DFT results

According to PBEsol+SOC, Cr₂Ga₂SeS₅ (Cm) (AFM stacking of FM (001) layers) has a largest spin moment on one atom of 2.863 μB and a largest orbital moment on one atom, in size of 0.023 μB.